DFT results

Within r2SCAN+rVV10, the band of the umbrella of SiH3 bonded to Si (one mode per cell) at the reacting site after the step Si2H6(g) → Si2H5* + H* (at two bonded surface atoms (bare Si and bare Si)) on otherwise H-covered Si(110) (1.3 nm² cell) (remark: the product may have lower forms) is found to have a vibrational frequency in the harmonic approximation of 866 cm-1 and a harmonic frequency with H replaced by D of 640 cm-1.
Within r2SCAN+rVV10, the band of the antisymmetric Si-O stretch of O bonded to two Si (the higher in wavenumber of 2 such; one mode per cell) at the reacting site after the step O-H* + O-SiMe2(NMe2)* → (O)2SiMe2* + HNMe2 (earlier: SiMe2(NMe2)2 binds at O-H and loses NMe2 as HNMe2) on OH-terminated amorphous SiO2 (4.1 OH nm⁻²) (A_cell = 1.5 nm²) (remark: such values missed their lab check in r2SCAN+rVV10; one small patch, and a learned potential made the glass; the product may have lower forms) is found to have a vibrational frequency in the harmonic approximation of 1048 cm-1.